Calculations on ordered Ta<sub>0.5</sub>Nb<sub>0.5</sub>As (space group Pc, No. 7) with PBEsol yield a formation energy of -0.68 eV per atom.
With HSE06, we obtain for ScAl<sub>2</sub> (space group P6/mmm, No. 191) (remark: doubtful: it includes the strain energy of another functional's geometry) a formation energy of -0.52 eV per atom. In experiments on ScAl2 (Fd-3m), the formation enthalpy is -141.6 kJ/mol (reaction calorimetry).
Calculations on Nb<sub>5</sub>VIn<sub>2</sub> (space group I4/mmm, No. 139) with MACE-MPA-0 (machine-learned potential) yield a formation energy of 0.01 eV per atom.
With RPA@r2SCAN, we obtain for MgTi<sub>2</sub>C (space group R3m, No. 160) a formation energy of -0.47 eV per atom.
With optB86b-vdW, we obtain for Ba<sub>4</sub>PO (space group P2/m, No. 10) (remark: doubtful: it includes the strain energy of another functional's geometry) a formation energy of -1.26 eV per atom.
With r2SCAN+D4, we obtain for CsGaSe<sub>2</sub> (space group C2/c, No. 15) a formation energy of -1.14 eV per atom.
With r2SCAN, we obtain for CaLaBiTe (space group R3m, No. 160) a formation energy of -1.56 eV per atom.
Calculations on ordered Ga<sub>0.25</sub>Al<sub>0.25</sub>In<sub>0.5</sub>Sb (space group Cm, No. 8) with rSCAN (remark: doubtful: it includes the strain energy of another functional's geometry) yield a formation energy of -0.24 eV per atom.
With HSE06, we obtain for YCu<sub>3</sub>Al<sub>2</sub> (space group Cmmm, No. 65) a formation energy of -0.44 eV per atom.
Calculations on Hf<sub>2</sub>TiTe<sub>6</sub> (space group P-3m1, No. 164) with vdW-DF2 (remark: doubtful: it includes the strain energy of another functional's geometry) yield a formation energy of -0.67 eV per atom.
Calculations on ordered PbCdS<sub>1.5</sub>Se<sub>0.5</sub> (space group R-3m, No. 166) with rev-vdW-DF2 (remark: doubtful: it includes the strain energy of another functional's geometry) yield a formation energy of -0.62 eV per atom.
Calculations on In<sub>5</sub>Sb<sub>3</sub>S<sub>3</sub> (space group Pmm2, No. 25) with LAK (remark: doubtful: it includes the strain energy of another functional's geometry) yield a formation energy of -0.49 eV per atom.
With PET-MAD-S 1.6 (machine-learned potential), we obtain for V2MoAu (space group P4/mmm) a formation energy of -0.07 eV per atom.
Calculations on EuSrSb<sub>2</sub>As<sub>2</sub> (space group Pm, No. 6) with MACE-MPA-0 (machine-learned potential) yield a formation energy of -0.76 eV per atom.
Calculations on chalcopyrite MgSnP<sub>2</sub> with LDA yield a formation energy of -0.30 eV per atom.
With PET-OMAD-S (machine-learned potential), we obtain for NbMoN (space group P4/nmm, No. 129) a formation energy of -0.90 eV per atom.
With HSE06, we obtain for InAl3P4 (space group P3m1) a formation energy of -0.61 eV per atom.
With HSE06, we obtain for AgInGa<sub>4</sub>Te<sub>4</sub>Se<sub>4</sub> (space group P-42m, No. 111) a formation energy of -0.49 eV per atom.
With r2SCAN, we obtain for ordered Sr<sub>5</sub>Mg<sub>0.5</sub>Cd<sub>0.5</sub> (space group I4/mmm, No. 139) a formation energy of -0.06 eV per atom.
Calculations on Zn<sub>4</sub>Hf<sub>3</sub>SnO<sub>12</sub> (space group P-1, No. 2) with PBEsol yield a formation energy of -2.34 eV per atom.
Calculations on Cs<sub>2</sub>KTl<sub>3</sub>I<sub>6</sub> (space group Cm, No. 8) with SG4 yield a formation energy of -1.09 eV per atom.
Calculations on MgHg2Cl6 (space group C2/m) with LDA yield a formation energy of -1.19 eV per atom.
With PET-OMat-S (machine-learned potential), we obtain for Ni2AgGa2 (space group P-3m1) a formation energy of -0.14 eV per atom.
With vdW-DF-cx, we obtain for ZrRuAl<sub>2</sub> (space group F-43m, No. 216) (remark: doubtful: it includes the strain energy of another functional's geometry) a formation energy of -0.51 eV per atom.